First-principles data

PET-OMat-S (machine-learned potential) run on PtSnS (No. 29), neutral Sn_Pt defect, 24-atom cell, from the pure elements finished: formation energy = 2.06 eV